First-principles data

We ran Boltzmann equation in the hybrid HSE06 on Ba2CuO3 (Immm) and found that its share of the lattice thermal conductivity that is tunnelling between modes in HSE06 at 300 K is 4.00 % and its mean width of the phonons, as a share of their frequency, in HSE06 at 300 K is 3.3 %. When a (021)-oriented surface of Be₄GeSi (Cmmm) is calculated with r²SCAN, the surface energy is 0.24 J/m2.